First-principles data

[ωB97X-D3(BJ)] gaseous SBr2, name: sulfur dibromide: center–ligand internuclear distance R(S–Br) = 2.165 Å, Br-S-Br bond angle = 103 degrees